Calculated properties

| compound | symmetry | method | remark | calculated band gap [eV] |
|---|---|---|---|---|
| PbSnGe2Si2 | P-1 | LAK | - | 0.0 |
| CoAuNi | I4mm | hybrid DFT (HSE06) | doubtful: the cell isn't fully relaxed | 0.0 |